First-principles data

## Eu$_{3}$Zn$_{6}$Al$_{3}$SiGe$_{2}$ (C2)
PBEsol results
mean distance between the europium site and the 16 closest atoms: 3.279 Å

## Cu2SiSe3 (P21/c), +1.5% biaxial strain in the (001) plane
r²SCAN results
remark: doubtful: the k-points may have missed a band edge, or a crossing of bands
conduction-band effective mass: 0.17 m0

## SrPbH$_{2}$O$_{2}$ClBr (P3m1), uniaxial strain ∥ [11$\bar{2}$0]: +1.6%, transverse dimensions constant
LDA results
orientationally averaged effective hole mass (harmonic average): 1.808 m0
ΔE vs. the undeformed cell: 0.996 meV per atom
uniaxial stress (tension positive): 1.082 GPa

## Y$_{2}$Ni$_{3}$InGe$_{4}$ (P$\bar{4}$m2)
HSE06 results
heat of formation: -0.7 eV atom⁻¹

## Fe$_{2}$Co$_{2}$Sn (R$\bar{3}$m)
HSE06 results
calculated VBM–CBM gap: 0.0 eV

## SrCo$_{2}$O$_{3}$ (Cmmm), +1.12% [001]/[010] shear strain
HSE03 results
remark: doubtful
largest local spin magnetic moment μ$_{spin}$: 1.711 μB

## TaIr$_{3}$ (I4/mmm)
MACE-MPA-0 (machine-learned potential) results
remark: without LO-TO splitting
top zone-centre optical mode: 172 cm⁻¹

## In$_{4}$Al$_{3}$P$_{5}$As$_{2}$ (R3m), at a pressure of 2 GPa
optB88-vdW results
remark: doubtful: the result may owe much to the strain of another method's geometry
calculated VBM–CBM gap: 1.2 eV